First-principles data

one-shot HSE06 on r²SCAN+rVV10 orbitals and geometries predicts that an unsupported (0001) film of hexagonal (P-3m1) La2O3, 6 cation layers thick (Miller indices for a 3.9 × 3.9 × 6.1 Å cell, 2×2 supercell, unpassivated, 1 Al_La per 53 Å² cell, dopants in the central layers) (remark: not checked against measurements) has a solution energy (taking up corundum and giving off hexagonal La2O3) of 1.236 eV per Al. one-shot HSE06 on r²SCAN+rVV10 orbitals and geometries predicts that an unsupported 6-cation-layer slab model of the rutile (P42/mnm) SnO2 (110) surface (Al-doped on Sn sites in a 2×1 cell, 2 Al and 1 O vacancy per 43 Å² cell, bare, dopants in the outermost cation layer) (remark: not checked against measurements) has a solution energy (taking up corundum and giving off rutile SnO2) of 0.740 eV per Al. LDA on r²SCAN+rVV10 geometries predicts that an antipolar o-HfO2 (001) film (Pbca, freestanding, 6 cation layers thick) (hkl for a 10.0 × 5.2 × 5.0 Å cell, adsorbate-free, 2 Hf → Al substitution + 1 O vacancy per 52 Å² cell, Al in cation layer 2 (surface = 1)) (remark: not checked against measurements; includes a move of the O vacancy to the surface) has an energy to dissolve Al from α-alumina, with the displaced host cations forming monoclinic HfO2 of 0.661 eV per Al and an E_vac offset change vs. undoped film (dopant-side face − far face) of 0.97 eV. LDA on r²SCAN+rVV10 geometries predicts that a free-standing (101) film of 6 cation layers cut from tetragonal (P42/nmc) ZrO2 (indexed on a 3.6 × 3.6 × 5.2 Å cell, with 2 H2O taken up on each face, doped with 1 Al for Zr and 1 interstitial H per 45 Å² cell, dopants in the outermost cation layer) (remark: not checked against measurements) has an Al doping energy ΔE with uptake of corundum Al2O3 and H2O and release of m-ZrO2 of -0.943 eV per Al.